Computed values

Task: estimate the PBEsol ΔSCF on r²SCAN+rVV10 geometries result for a surface Co atom (bonded to 9 Co, and to C and N of the adsorbate; level with the adsorbate-free surface's top heavy atom) beside the adsorbed product of the step aniline → NHPh* + H* (aniline dissociates at a bond to H) on clean Co(0001) surface (surface coverage 1.19 nm⁻²) (remark: its lab check passed, but had no case like this; its calibration, in a metal, may not carry over; the product may have lower forms; about the mean of a spin-split line).
Answer: Fermi-referenced Co 2p3/2 XPS binding energy calibrated to a single measured peak 778.17 eV

Task: estimate the PBEsol ΔSCF on r²SCAN+rVV10 geometries result for a surface Co atom (bonded to H and 7 Si; 0.6 Å below the adsorbate-free surface's top heavy atom) beside reacted H2Se (split into HSe (on Co and Si) and H (on Co)) on adsorbate-free (111) surface of CoSi$_{2}$ with Si/Co/Si as its top three atomic layers (surface coverage 0.91 nm⁻²) (remark: its lab check passed, but had no case like this; its calibration, in a metal, may not carry over; other products may be lower).
Answer: Fermi-referenced Co 2p3/2 XPS binding energy calibrated to a single measured peak 778.60 eV

Task: estimate the PBEsol ΔSCF on r²SCAN+rVV10 geometries result for a Co atom (bonded to 6 C, and to Si of the surface) of intact adsorbed CoCp(CO)2 on bare Si(100), with buckled dimers (p(2×2)) (coverage 0.85 per nm²) (remark: its lab check passed, but had no case like this; partly dissociated, with a bond stretched by over 18%; its calibration, in a metal, may not carry over; less sure, as electrons probably drifted into a level that the hole pulls down; less sure for a transition metal in a compound).
Answer: Co 2p3/2 binding energy (referenced to the vacuum level of the adsorbate-free surface, calibrated to one measured line) 785.98 eV